Simulation summary

Ba2SrIn (P1, triclinic)
functional: HSEsol
near-Fermi-level density of states (DOS, window half-width ≈ 0.4 eV): 0.952 states/eV per atom

NiRhF6 (P312, trigonal)
functional: DFT-r2SCAN
cell volume per atom: 11 Å3/atom

V4Al5(0 0 1) (I4/mmm, tetragonal), 5.3 Å thick layer
functional: DFT-HSE06
remark: doubtful: it includes the strain energy of another functional's geometry
surface energy: 1.9 J m⁻²

MgTi2C (P63/mmc, hexagonal)
functional: PET-OMAD-S (machine-learned potential)
elastic stiffness c44: 34.93 GPa
Hill-averaged Poisson ratio: 0.237